Calculated properties

* gaseous Hf(C7H14NO)4 (C7H14NO has SMILES CC(C)N=C([O-])C(C)C), from the crystal with space group P-1, 4 formula units per primitive cell, hypothetical packing copied from the Zr analogue: rev-vdW-DF2 electric dipole moment 0.27 D, mean Hf–O bond distance 2.204 Å, mean Hf–N bond distance 2.271 Å